Simulation summary

Crystal, Space group, System, Functional, Remark, Result
barium magnesium chloride Ba2MgCl6, P-62m, -, PBE0-1/3+SOC, -, lowest optical-branch frequency at the BZ center (negative for an imaginary mode) -45.56 cm-1
L12 Cu3Pd, -, at 4.5 GPa, DFT-LDA, -, lowest optical-branch frequency at the BZ center (negative for an imaginary mode) 162.2 cm-1
stannite Cu2MnSnSe4, I-42m, -, CHGNet 0.3.0 (machine-learned potential), -, lowest optical-branch frequency at the BZ center (negative for an imaginary mode) 22.74 cm-1
Pt2Mo-type MoNi2, Immm, -, r²SCAN, -, lowest optical-branch frequency at the BZ center (negative for an imaginary mode) 155.0 cm-1
rock-salt PbSe, -, -2.4% biaxial strain in the (110) plane, GGA-PBEsol, -, lowest optical-branch frequency at the BZ center (negative for an imaginary mode) 48.40 cm-1
NiAlGe, F-43m, -, DFT-LDA, -, lowest optical-branch frequency at the BZ center (negative for an imaginary mode) 212.0 cm-1
yttrium aluminum nitride Y3AlN, Pm-3m, -, HSE, -, lowest optical-branch frequency at the BZ center (negative for an imaginary mode) 146.7 cm-1
Sc4AlGa3, Cm, at 10 GPa, GGA-PBEsol, -, lowest optical-branch frequency at the BZ center (negative for an imaginary mode) -32.45 cm-1
Mg-Ag-Cu compound MgAgCu, P4/nmm, -, GGA-PBEsol, doubtful: it relaxed to a cell whose proportions differ from the given one's by over 8%, lowest optical-branch frequency at the BZ center (negative for an imaginary mode) 88.08 cm-1
Sc-Zr-Rh compound ScZrRh6, P4/mmm, -, GGA-PBEsol, -, lowest optical-branch frequency at the BZ center (negative for an imaginary mode) 111.0 cm-1; basal-plane resistivity due to electron-phonon scattering at 300 K 15.85 uOhm cm; c-axis electron-phonon resistivity at 300 K 15.91 uOhm cm; dimensionless electron–phonon coupling λ_el-ph 0.435; average distance an electron travels between collisions at 300 K 5.649 nm
V2Co, I4/mcm, -, GGA-PBEsol, -, lowest optical-branch frequency at the BZ center (negative for an imaginary mode) 163.4 cm-1; basal-plane resistivity due to electron-phonon scattering at 300 K 71.52 uOhm cm; c-axis electron-phonon resistivity at 300 K 66.80 uOhm cm; dimensionless electron–phonon coupling λ_el-ph 0.621; average distance an electron travels between collisions at 300 K 1.739 nm
NiBaPF, P4/nmm, +1.6% biaxial strain in the (001) plane, GGA-PBEsol, -, lowest optical-branch frequency at the BZ center (negative for an imaginary mode) -57.85 cm-1
copper mercury lead sulfide Cu2HgPbS4, I-42m, +2% biaxial strain in the (001) plane, PET-OMat-S (machine-learned potential), -, lowest optical-branch frequency at the BZ center (negative for an imaginary mode) 46.78 cm-1
SnGaAlMgAs4, I-4, -, PBEsol+D3(BJ), -, lowest optical-branch frequency at the BZ center (negative for an imaginary mode) 62.14 cm-1
orthorhombic tridymite (SiO2), C2221, -, GGA-PBEsol, -, lowest optical-branch frequency at the BZ center (negative for an imaginary mode) 40.85 cm-1
Hf-Fe-Ga compound HfFeGa5, P4/mmm, -1.2% uniaxial strain along [100], GGA-PBEsol, -, lowest optical-branch frequency at the BZ center (negative for an imaginary mode) 98.91 cm-1